Simulation summary

Crystal & Space group & Method & Remark & Energy relative to the I4/m structure [meV/atom] \\
\hline
NiO2 & P63/mmc & PET-MAD-S 1.6 (machine-learned potential) & doubtful: it includes the strain energy of another functional's geometry & -56.28 \\
CaCl2-type VO2 & Pnnm & PBE+D2 & doubtful: it includes the strain energy of another functional's geometry & -75.07 \\
cubic PbZrO$_{3}$ & - & MACE-MPA-0 (machine-learned potential) & - & 28.68 \\
SnS$_{2}$ & P4$_{2}$/mnm, #136 & r²SCAN+D3(BJ) & doubtful: it includes the strain energy of another functional's geometry & 71.13 \\